Calculated properties

(1 1 0) AuInSb surface (F-43m), 11.8 Å thick
functional: HSE
remark: doubtful: it includes the strain energy of another functional's geometry
surface energy: 0.38 J/m2

(1 0 0) CaPt<sub>3</sub>Si surface (I4mm), 8.0 Å thick
functional: r2SCAN+SOC
remark: doubtful: it includes the strain energy of another functional's geometry
surface energy: 1.48 J/m2

RaTe (Fm-3m), (001) surface, 10.7 Å film
functional: SCAN+rVV10
surface energy: 0.34 J/m2

(1 0 0) LaRhGa surface (P4/nmm), 4.3 Å thick
functional: r2SCAN+D3(BJ)+SOC
surface energy: 1.26 J/m2

(11-20) CoPdNi<sub>3</sub> surface (R3m), 6.3 Å thick
functional: r²SCAN
surface energy: 2.05 J/m2

BiAlNi₂Ti₂ (#122), (110) slab, 8.3 Å thick film
functional: HSE
remark: doubtful: it includes the strain energy of another functional's geometry
surface energy: 1.82 J/m2

(1 1 0) Mg<sub>4</sub>ScZn<sub>5</sub> surface (P4/mmm), 9.2 Å thick
functional: GGA-PBEsol
surface energy: 0.93 J/m2

SnBiSe3 (P21/m), (010) surface, 6.0 Å film
functional: WC
remark: doubtful: it includes the strain energy of another functional's geometry
surface energy: 0.53 J/m2

(0 0 1) YNiGe<sub>2</sub> surface (Cmcm), 8.3 Å thick
functional: HSE03
remark: doubtful: it includes the strain energy of another functional's geometry
surface energy: 1.09 J/m2

(1 0 0) Pb<sub>2</sub>HgS<sub>3</sub> surface (C2/m), 12.0 Å thick
functional: r2SCAN+SOC
surface energy: 0.25 J/m2

(0 1 0) AgSnMnTe<sub>3</sub> surface (P2<sub>1</sub>/m), 8.1 Å thick
functional: r²SCAN
remark: doubtful: it includes the strain energy of another functional's geometry
surface energy: 0.23 J/m2

(1 0 0) AuAsO<sub>4</sub> surface (I-4), 6.0 Å thick
functional: r²SCAN
surface energy: 0.47 J/m2